formula, symmetry, system, theory, remark, result
AgPt6Sc, #123, "biaxial ε∥ = +0.8%, (001) plane", PBEsol, -, "near-Fermi-level density of states (DOS, window half-width ≈ 0.2 eV) 0.945 states/eV per atom; strain energy 1.752 meV/atom; mean in-plane normal stress in the tension-positive convention 2.214 GPa"
Cu5Nb3Ti2, #123, -, vdW-DF3-opt1, -, "near-Fermi-level density of states (DOS, window half-width ≈ 0.2 eV) 0.973 states/eV per atom"
AlIn4N4Sb, #160, "biaxial ε∥ = -2%, (0001) plane", LDA, -, "near-Fermi-level density of states (DOS, window half-width ≈ 0.2 eV) 0.166 states/eV per atom"
MnTiTe4, #12, at a pressure of 4 GPa, rev-vdW-DF2, -, "near-Fermi-level density of states (DOS, window half-width ≈ 0.2 eV) 0.618 states/eV per atom; spin polarization around the Fermi energy -15.43 %; largest local spin magnetic moment μ_spin 2.615 μ_B"
Pb6ScCa, #123, -, PBEsol, doubtful, "near-Fermi-level density of states (DOS, window half-width ≈ 0.2 eV) 0.604 states/eV per atom"
TlPd2Pt, #123, -, rMS-RPBEl, -, "near-Fermi-level density of states (DOS, window half-width ≈ 0.2 eV) 0.881 states/eV per atom; average band velocity magnitude at EF 3.305 10⁵ m/s"
AgAu3, #25, -, HSE06, doubtful, "near-Fermi-level density of states (DOS, window half-width ≈ 0.2 eV) 0.210 states/eV per atom"
Ta4HfC3N, #8, "ε_[100] = +0.5%, uniaxial", TPSS, -, "near-Fermi-level density of states (DOS, window half-width ≈ 0.2 eV) 0.430 states/eV per atom"